Simulation summary

| Compound | Space group | Functional | Mixing enthalpy with respect to I4/mmm CoPt₄ and I4/mmm CuPt₄ [meV atom⁻¹] | Poisson's ratio (Voigt–Reuss–Hill average) | Longitudinal sound velocity v_l (polycrystalline) [km s⁻¹] | v_t (polycrystal) [km s⁻¹] | θ_D^el [K] |
|---|---|---|---|---|---|---|---|
| orthorhombic Pt₈CuCo | Cmmm | DFT (PBEsol) | 25.15 | 0.369 | 4.318 | 1.966 | 271.9 |